Calculated properties

At the SevenNet-0 (machine-learned potential) level, Ru4Fe5Si3 (Imm2, no. 44) shows a shear modulus (Hill average) of 45.71 GPa, a Young's modulus (Hill average) of 128.6 GPa, a Poisson's ratio (Hill average) of 0.406, a longitudinal speed of sound in a polycrystal of 5.813 km/s, a transverse speed of sound in a polycrystal of 2.310 km/s and an elastic Debye temperature of 336.6 K.